First-principles data

* monoclinic hafnium dioxide, O self-interstitial (Oᵢ), charge -1, spin 1/2, about C1 symmetry, nucleus: Hf with 7 O at 2.05 to 2.25 Å, 3.17 Å from the atom with the most spin: HSE06 (remark: this charge is never the stable one; the isotropic part lacks core polarization) isotropic hyperfine coupling constant of ¹⁷⁷Hf -10.6 MHz, axial hyperfine constant b of hafnium-177 with A∥ = a + 2b -0.38 MHz